Calculations on a (11-20) slab of Mo2GaB (space group #194) (6.2 Å thick) with r²SCAN yield an E_surf of 2.9 J m⁻².

Calculations on Mg substituting for In (6-fold site) in In7Sn3 (space group P63mc) (1 in 28) with PBEsol yield a lattice constant a of 10.23 Å, a lattice parameter c of 5.917 Å and a per-atom volume change ΔV/V0 of 0.324 %.

With r²SCAN, we obtain for a magnesium atom occupying a molybdenum lattice site (Mg_Mo) in molybdenum phosphide (space group #156) (substituted fraction x = 1/18) a lattice constant a of 3.253 Å, a lattice parameter c of 3.181 Å, an average distance from the impurity site to the 6 nearest atoms of 2.535 Å and a per-atom volume change ΔV/V0 of 1.113 %.

With revTPSS, we obtain for a gold atom occupying a cadmium lattice site (Au_Cd) in cadmium diarsenide (space group #98) (substituted fraction x = 1/8) (remark: doubtful: it includes the strain energy of another functional's geometry) an energy of substitution of 1.1 eV.

With HSE06, we obtain for a (11-20) slab of Li2BaSrSb2 (space group #164) (7.2 Å thick) an electron affinity (EA) of 2.6 eV.

Calculations on Pb6STe5 (space group #164) with GLLB-SC yield a calculated band gap of 1.3 eV.

With HSE06, we obtain for Ni substituting for Cu in LaYPdCu (space group F-43m) (1 in 8) an energy of substitution of -0.1 eV.

With SevenNet-l3i5 (machine-learned potential), we obtain for SrPb2SnO (space group P4/mmm) (remark: doubtful: the cell and its end members may not have kept one structure) an excess enthalpy over a mechanical mixture of Pm-3m Sr3SnO and Pm-3m Pb3SnO of -106.7 meV per atom.

With SCAN+rVV10, we obtain for Sn substituting for Cr (site 1 of 2) in MnCr2TiSe6 (space group R3) (1 in 6) a calculated energy gap between occupied and unoccupied states of 0.000 eV.

Calculations on ZrPS (space group #12) with PBEsol yield an electronic DOS in a window of about ±0.4 eV centered on the Fermi energy of 0.183 states/eV per atom.

Calculations on the (11-20) surface of corundum-type V2O3 (space group R-3c) (7.2 Å film) with PET-OMat-S (machine-learned potential) yield an E_surf of 1.4 J m⁻².

Calculations on Hf substituting for Ti in Ti3Ni4 (space group R-3) (1 in 12) with r²SCAN yield an electronic DOS in a window of about ±0.4 eV centered on the Fermi energy of 0.750 states/eV per atom.